First-principles data

Q: What does vdW-DF give for a (010) slab of Ta2WCN2 in Amm2, No. 38 (4.4 Å film) (remark: doubtful: it includes the strain energy of another functional's geometry)?
A: The surface formation energy is 3.42 J m⁻².

Q: What does r²SCAN give for a neutral tungsten antisite on the titanium site in TiW2 in Cmmm, No. 65 (36-atom cell)?
A: The density of states within about 0.4 eV of the Fermi energy is 0.840 states/eV per atom.

Task: estimate the GGA-PBE result for a (010) slab of m-HfO2 (5.2 Å film) (remark: doubtful: it includes the strain energy of another functional's geometry).
Answer: surface formation energy 2.50 J m⁻²

Q: What does SevenNet-0 (machine-learned potential) give for a (100) slab of β-Ga2O3 in C2/m, No. 12 (6.0 Å film)?
A: The surface formation energy is 0.42 J m⁻².

Q: What does r²SCAN give for Ga3AlN2P2 in Cm, No. 8?
A: The cell length a is 11.60 angstrom, the b is 3.517 angstrom and the c lattice constant is 6.102 angstrom.

Task: estimate the PBE+D4 result for a neutral oxygen interstitial defect in t-Te (27-atom cell).
Answer: calculated energy of the lowest unoccupied state relative to the highest occupied state 0.024 eV

Q: What does MACE-MPA-0 (machine-learned potential) give for the (010) surface of HfZrO4 in Pc (10.0 Å film)?
A: The surface formation energy is 1.50 J m⁻².

Task: estimate the GGA-PBEsol result for a neutral nickel vacancy (site 3 of 3) in PtNi3Si4 in Pm, No. 6 (32-atom cell).
Answer: density of states within about 0.4 eV of the Fermi energy 0.310 states/eV per atom

Q: What does r²SCAN give for ordered Sn0.5Si0.5O2 in P-42_1m, No. 113 (remark: doubtful: it includes the strain energy of another functional's geometry)?
A: The formation energy from the elements is -2.31 eV atom⁻¹.

Q: What does r2SCAN+rVV10 give for a sheet of VNi3Te8 in C2/m, No. 12 (2 layers)?
A: The magnetic moment per atom is 0.16 μ_B/atom.

Q: What does GGA-PBEsol give for Zn2GaAl3O8 in R-3m?
A: The calculated largest energy gap near the Fermi level is 3.545 eV and the calculated energy of the lowest unoccupied state relative to the highest occupied state is 3.545 eV.

Task: estimate the LDA result for a neutral platinum antisite on the selenium site (site 3 of 3) in SnPtSSe3 in P3m1, No. 156 (24-atom cell).
Answer: density of states within about 0.4 eV of the Fermi energy 0.189 states/eV per atom